According to GGA-PBE, the (010) surface of Li2GaAlO4 (C2/m) (7.2 Å film) has a valence band maximum below the vacuum level of 5.83 eV.

At the GGA-PBEsol level, a Mg3F2Br4(100) slab (I4/mmm) (15.4 Å thick film) shows a valence band maximum below the vacuum level of 7.36 eV.

According to GGA-PBEsol, a sheet of Bi5SbTe9 has a valence band maximum below the vacuum level of 5.25 eV.

At the HSEsol level, an ordered AlP0.5As0.5(100) slab (Pmn21) (9.9 Å thick film) shows a valence band maximum below the vacuum level of 6.04 eV.

According to GGA-PBE, an InScZnO4(11-20) slab (R3m) (5.1 Å thick film) has a valence band maximum below the vacuum level of 5.22 eV.

At the r2SCAN+D3(BJ) level, an ordered Ga0.8Al0.2Sb(11-20) slab (R3m) (6.6 Å thick film) shows a valence band maximum below the vacuum level of 4.86 eV.

According to PBE+D3(BJ), a 2D form of ordered In0.75Ga0.25Se (P21/m) (number of layers: 1) (remark: doubtful) has a valence band maximum below the vacuum level of 6.00 eV.

According to r²SCAN, an ordered Cd0.5Zn0.5Te(11-20) slab (P3m1) (8.8 Å thick film) has a valence band maximum below the vacuum level of 5.64 eV.

Experiment gives GaP (F-43m) an ionisation energy of 6.01 eV. According to HSE06@PBE, the (11-20) surface of wurtzite GaP (P63mc) (9.7 Å film) has a valence band maximum below the vacuum level of 5.91 eV.

At the GGA-PBEsol level, a NaMgAs(001) slab (P4/nmm) (14.2 Å thick film) shows a valence band maximum below the vacuum level of 3.02 eV.

At the revPBE+D3(BJ) level, an ordered Mg0.5Zn0.5O(010) slab (Pmc21) (11.4 Å thick film) shows a valence band maximum below the vacuum level of 5.87 eV.

According to GGA-PBEsol, the (001) surface of YSc4N5 (I4/m) (9.1 Å film) has a valence band maximum below the vacuum level of 3.42 eV.